We ran ωB97M-V//PBE0-D3(BJ) on the gas-phase reaction BCl3 + NH3 → BCl2(NH2) + HCl (remark: not checked against measurements; the barrier from the reactants' complex may be much higher) and found that its Δ‡H (one step, 298 K, from separated reactants) is 17.9 kJ mol⁻¹, its ΔG‡ (298 K, 1 bar), one step, relative to separated reactants is 60 kJ mol⁻¹, its ΔG‡ (500 K, 1 bar), one step, relative to separated reactants is 89 kJ mol⁻¹ and its ΔG‡ (700 K, 1 bar), one step, relative to separated reactants is 117 kJ mol⁻¹.

We ran rev-vdW-DF2 on Ge in place of one Ni atom 0.7 Å below the Ni-terminated δ-Ni2Si(100) surface (axes b < a < c, Ge relaxes off the site) (remark: this method missed its lab check on pure metals; reference state: a host atom moved far off its site) and found that its segregation energy relative to the equivalent site 3.8 Å below the surface (negative if this site is favored) is -1.34 eV.

When an O atom (bonded to 2 In, 1 Ga and 1 Zn; 2.98 Å from the defect) at interstitial H (charge -1; as H on metal; nearest metals Zn at 1.6 Å, In at 1.8 Å, In at 3.0 Å, Ga at 3.2 Å and In at 3.2 Å) in non-crystalline In–Ga–Zn oxide with [In]:[Ga]:[Zn] = 4:1:1 is calculated with r2SCAN (remark: not checked against measurements; a learned potential made the glass; usually not the lowest form at this charge; without the cell's charged background, about 0.2 eV higher per unit of positive charge; with the core hole its sign may differ), the O 1s binding energy shift in the initial-state approximation, relative to the O mean in the pristine film is -0.06 eV and the ΔEB(O 1s, initial state) with respect to the same site in the defect-free cell is -0.19 eV.

When an isolated pair of neutral B and Ca atoms (lowest electronic state found, head-on collision, by centre-of-mass energy) is calculated with scalar-relativistic MP2 (remark: not checked against measurements), the minimum interatomic separation R_min in a collision at 1000 eV is 0.3022 Å and the minimum interatomic separation R_min in a collision at 3000 eV is 0.1758 Å.

When gallium-doped Hf₀.₅Zr₀.₅O₂ in the polar Pca2_1 phase, Ga on 6.25% of cation sites with compensating V_O on 1.56% of O sites (in-plane lattice fixed to the polar phase's (001) plane at +1% biaxial strain, most stable orientation of this phase, one Hf₁₅Zr₁₅Ga₂O₆₃ special quasirandom structure) is calculated with r2SCAN+rVV10 (remark: not checked against measurements), the calculated energy band gap (counting any defect levels) is 4.0 eV.

We ran B2GP-PLYP-D3(BJ)//ωB97X-D3(BJ) on the gas-phase dissociative electron attachment e⁻ + SnCl4(PH3) → SnCl3(PH3) + Cl⁻ (remark: not checked against measurements) and found that its 0 K thermochemical threshold energy is -0.12 eV.

We ran r2SCAN+rVV10 on an anatase TiO₂ supercell of 8 formula units with 4 Ti replaced by Al and 2 O vacancies (most stable arrangement identified, cell fully relaxed at 0 GPa) (remark: this method missed its lab check; the rutile cell is probably only metastable; the anatase cell is probably only metastable; the anatase cell is partly reconstructed; these methods wrongly put other TiO2 phases below rutile) and found that its energy relative to rutile is -222.1 meV per formula unit.

When a surface Hf atom (bonded to 6 O, and to O of the adsorbate; 1.1 Å below the adsorbate-free surface's top heavy atom) beside intact adsorbed EtOH on clean monoclinic HfO₂(001) surface (coverage 0.95 × 10¹⁴ cm⁻²) is calculated with r2SCAN on r2SCAN+rVV10 geometries (remark: the surface is metastable, as it has a lower form; at best metastable, as a reacted form is lower), the ground-state QTAIM charge of Hf is 2.61 e and the Bader atomic charge q(Hf) in the core-hole final state, hole charge counted is 2.74 e.

When W(110) with adsorbed SiF₃CH₃ is calculated with r2SCAN+rVV10//rev-vdW-DF2 (remark: the same calculation in rev-vdW-DF2 missed its lab check), the binding energy to the surface (negative if bound) is -0.44 eV and the reaction energy of formation from gaseous CH₄, SiH₄, HF and H₂ is -4.56 eV.

When tricarbonyl(trimethylenemethane)ruthenium adsorbed on a full inhibitor layer of aniline (bound by aniline + OH* → C6H6N* + H2O; 4.5 per nm²), less one molecule per cell, on a-Al₂O₃ with an OH site density of 7.2 sites/nm² (cell footprint 1.11 nm²) is calculated with r2SCAN+rVV10 (remark: not checked against measurements; one patch of a glass that a learned potential made; the slab has a lower form), the molecular adsorption energy, E(surface + molecule) − E(surface) − E(molecule) is -0.52 eV.

We ran ωB97M-V//PBE0-D3(BJ) on the gas-phase reaction Sc(EtCp)3 → Sc(EtCp)2 + EtCp (remark: not checked against measurements) and found that its BDE at 298 K is 295.2 kJ mol⁻¹, its Gibbs free energy of reaction at 298 K and 1 bar is 231 kJ mol⁻¹, its Gibbs free energy of reaction at 500 K and 1 bar is 186 kJ mol⁻¹ and its Gibbs free energy of reaction at 700 K and 1 bar is 141 kJ mol⁻¹.

When the gas-phase dissociation WF6(NMe3) → WF6 + NMe3 is calculated with PBE0-D3(BJ)//ωB97X-D3(BJ) (remark: not checked against measurements), the BDE at 0 K is 0.40 eV.

We ran r2SCAN+rVV10 on the reaction PH3(g) → PH2* + H* (dissociative adsorption; PH2 goes to the Si atom and H to the P atom) at the two atoms of one dimer (bare Si and bare P) on clean (001) surface of silicon with 2×1 periodicity (cell cross-section 2.36 nm² parallel to the surface) (remark: the adsorbed state is at another site) and found that its zero-point vibrational energy (ZPVE) correction to the barrier height, measured from the adsorbed state is -0.10 eV and its ZPE correction to the adsorption energy of the unreacted adsorbed state is 0.09 eV.

When the etch step (*N)3Si(NH2) + HF(g) → (*N)3SiF + NH3(g) (HF replacing NH2) on amorphous Si3N4 with 4.3 NH2 and 4.3 NH per nm² (at the Si that starts bonded to N at 1.72, N at 1.75, N at 1.77 and N at 1.77 Å, whose 1.72 Å bond breaks, 1.16 nm² cell) is calculated with RPBE//r2SCAN+rVV10 (remark: not checked against measurements; its edge-sharing tetrahedra may be unusually reactive; one patch of a glass that a learned potential made; one site of one small amorphous model; the surface is metastable, as it has a lower form), the ΣE(isolated products) − ΣE(isolated reactants) is -1.18 eV, the ΔE (separated reactants → adsorbed products) is -1.25 eV and the desorption energy E_des of the volatile product is 0.07 eV.

We ran rev-vdW-DF2 on an adlayer of Cp on Ru(10-11) (1.59 nm² cell) (remark: a forced packing, past saturation) and found that its work function at a coverage of 4.4 per nm² is 4.26 eV and its mean net charge per adsorbate from Bader analysis, coverage 4.4 per nm² is -0.48 e.

We ran B2GP-PLYP-D3(BJ)//ωB97X-D3(BJ) on the reaction PH₂Cl(g) + e⁻ → PH₂(g) + Cl⁻(g) (remark: not checked against measurements) and found that its 0 K thermochemical threshold energy is -0.29 eV.